Computed values

Compound & Symmetry & System & Functional & Remark & Result \\
\hline
m-zirconia & - & Mg atom occupying a Zr lattice site complexed with H at an interstitial site (Mg_Zr–Hᵢ), charge 0, spin 1/2, about C1 symmetry, nucleus: Zr with 7 O at 2.08 to 2.19 Å, 2.08 Å from the atom with the most spin & DD-PBE0 on HSE06 geometries & this charge is never the stable one & quadrupolar coupling constant of ⁹¹Zr -36.8 MHz; site spin magnetisation (Voronoi-cell integration) -0.019 electrons \\
HfZrO4 & Pc & Sc on Hf's site next to W on Hf's site, polar orthorhombic phase, Hf and Zr in alternate (001) planes, charge 0, spin 1/2, about C1 symmetry, nucleus: Zr with 7 O at 2.03 to 2.27 Å, 3.41 Å from the atom with the most spin & PBEsol on HSE06 geometries & not checked against measurements & quadrupolar coupling constant of ⁹¹Zr -24.9 MHz \\